Calculated properties

the transition state of the gas-phase silylation Rh(Me-amd)(CO)2 + SiH4 → Rh(SiH3)(CO)2 + HMe-amd (singlet path; HMe-amd: N,N'-dimethylacetamidine, Me-amd: N,N'-dimethylacetamidinate) was studied in ωB97X-D3(BJ), where its r(H–N) for the bond being formed equals 1.66 Å and its MBO of the forming H–N bond equals 0.17.
Within ωB97X-D3(BJ), the reactant complex of the gas-phase reaction Ru(C2H5)Cp(CO) + Si(NH2)(OSiH3)3 → RuH(NHSi(OSiH3)3)(C2H5)Cp(CO) (singlet; second reactant: a molecular model of an amino group on oxide; surface modeled: silicon oxynitride) is found to have a H–N distance (bond broken in the reaction) of 1.02 Å, a Mayer bond order of the H–N bond broken in the reaction of 0.89, a d(Ru–H) for the bond formed by the reaction of 2.64 Å, a Ru-H Mayer bond order (bond formed by the reaction) of 0.03, a d(Ru–N) for the bond formed by the reaction of 2.17 Å and a Ru-N Mayer bond order (bond formed by the reaction) of 0.42.
Within ωB97X-D3(BJ), the gas-phase reaction MoH2Cp2 + cyclo[NHSiH2NHSiH2] → MoH(cyclo[NSiH2NHSiH2])Cp2 + H2 (second reactant: a molecular model of a silazane ring of two Si; surface modeled: silicon nitride) (remark: a structure keeps a stray imaginary mode) is found to have a bond distance d(H–N) (reactant 2, reacting bond) of 1.00 Å and a H-N Mayer BO (reacting bond, reactant 2) of 0.96.
Within ωB97X-D3(BJ), the product complex of the gas-phase protolysis Ir(Me-amd)(CO)2 + HCl → IrCl(CO)2 + HMe-amd (singlet; HMe-amd: N,N'-dimethylacetamidine, Me-amd: N,N'-dimethylacetamidinate) is found to have a d(H–N) for the bond formed by the reaction of 1.01 Å and a H-N Mayer bond order (bond formed by the reaction) of 0.93.
the product complex of the gas-phase protolysis Ru(Me-amd)2(CO)2 + HCl → Ru(Me-amd)Cl(CO)2 + HMe-amd (singlet; HMe-amd: N,N'-dimethylacetamidine, Me-amd: N,N'-dimethylacetamidinate) was studied in ωB97X-D3(BJ), where its d(H–N) for the bond formed by the reaction equals 1.02 Å and its H-N Mayer bond order (bond formed by the reaction) equals 0.90.
the product complex of the gas-phase protolysis Ti(N(CH3)2)3Cp + HCOOH → Ti(N(CH3)2)2(HCOO)Cp + HN(CH3)2 (singlet state) was studied in ωB97X-D3(BJ), where its d(H–N) for the bond formed by the reaction equals 1.02 Å and its H-N Mayer bond order (bond formed by the reaction) equals 0.94.
Within ωB97X-D3(BJ), the reactant complex of the gas-phase addition Mo((CH3)3CN)2Cl2 + NH3 → Mo((CH3)3CNH)((CH3)3CN)(NH2)Cl2 (singlet state) is found to have a H–N distance (bond broken in the reaction) of 1.02 Å, a Mayer bond order of the H–N bond broken in the reaction of 0.96, a d(Mo–N) for the bond formed by the reaction of 2.33 Å, a Mo-N Mayer bond order (bond formed by the reaction) of 0.41, a d(H–N) for the bond formed by the reaction of 3.21 Å and a H-N Mayer bond order (bond formed by the reaction) of 0.00.
the reactant complex of the gas-phase protolysis Sc(Me-amd)Cp2 + N2H4 → Sc(NH2NH)Cp2 + HMe-amd (singlet; HMe-amd: N,N'-dimethylacetamidine, Me-amd: N,N'-dimethylacetamidinate) was studied in ωB97X-D3(BJ), where its d(H–N) for the bond formed by the reaction equals 2.53 Å and its H-N Mayer bond order (bond formed by the reaction) equals 0.00.
Within ωB97X-D3(BJ), the transition state of the gas-phase protolysis Sc(Me-amd)Cp2 + HCl → ScCp2Cl + HMe-amd (singlet path, step 1 of 2; HMe-amd: N,N'-dimethylacetamidine, Me-amd: N,N'-dimethylacetamidinate) is found to have a d(H–N) for the bond formed by the reaction of 1.45 Å and a H-N Mayer bond order (bond formed by the reaction) of 0.20.
the reactant complex of the gas-phase protolysis Ti(N(CH3)2)2Cl2 + HCOOH → Ti(N(CH3)2)(HCOO)Cl2 + HN(CH3)2 (singlet state) was studied in ωB97X-D3(BJ), where its d(H–N) for the bond formed by the reaction equals 4.32 Å and its H-N Mayer bond order (bond formed by the reaction) equals 0.00.
Within ωB97X-D3(BJ), the transition state of the gas-phase protolysis SiH(N(CH3)2)3 + HI → SiHI(N(CH3)2)2 + HN(CH3)2 (reaction step 2 of 2 on the singlet potential energy surface) is found to have a d(H–N) for the bond formed by the reaction of 1.02 Å and a H-N Mayer bond order (bond formed by the reaction) of 0.90.
the product adduct Ta(N(CH₃)₂)4(OOH)···HN(CH₃)₂ of the gas-phase protolysis of Ta(N(CH₃)₂)5 by H₂O₂ (singlet state) was studied in ωB97X-D3(BJ), where its d(H–N) for the bond formed by the reaction equals 1.02 Å and its H-N Mayer bond order (bond formed by the reaction) equals 0.93.